Simulation summary

At the SCAN+rVV10 level, a sheet of Ga2TeS [P63mc] (2 layers) (remark: doubtful) shows an E_vac − E_VBM of 4.41 eV.

According to TASK, the (101) face of RbCaCl3 [P4/mbm] (thickness t = 6.5 Å) has an E_vac − E_VBM of 6.29 eV.

According to DFT-PBEsol, the (11-20) face of MgTlO6I [P312] (thickness t = 5.2 Å) has an E_vac − E_VBM of 7.28 eV.

According to MS-PBEl, the (100) face of In3GaP4 [I-42m] (thickness t = 14.4 Å) has an E_vac − E_VBM of 5.37 eV.

According to DFT-HSE06, the (110) face of RbKCdO2 [I4mm] (thickness t = 8.5 Å) has an E_vac − E_VBM of 4.83 eV.

At the HISS level, the (010) surface of TlGaO2 [Ima2] (8.0 Å film) shows an E_vac − E_VBM of 5.13 eV.

At the r2SCAN+SOC level, the (010) face of CsHSe [P2_1/m] (thickness t = 11.1 Å) shows an E_vac − E_VBM of 4.44 eV.

At the DFT-r2SCAN level, the (11-20) face of CdHg3Se2Te2 [R3m] (thickness t = 6.7 Å) shows an E_vac − E_VBM of 5.35 eV.

According to EV93, the (10-10) surface of MgCd3Zn2S6 [P31m] (12.0 Å film) has an E_vac − E_VBM of 5.87 eV.

At the DFT-HSE06 level, the (110) surface of Sr2Sn3O8 [C2/m] (11.1 Å film) shows an E_vac − E_VBM of 6.46 eV.

At the DFT-PBEsol level, the (11-20) face of Cs2PtF6 [P-3m1] (thickness t = 12.4 Å) shows an E_vac − E_VBM of 6.02 eV.

At the DFT-r2SCAN level, the (11-20) face of In2O3 [R-3] (thickness t = 5.5 Å) shows an E_vac − E_VBM of 6.78 eV. In experiments on In2O3 (Ia-3), the ionisation energy is 8.15 eV.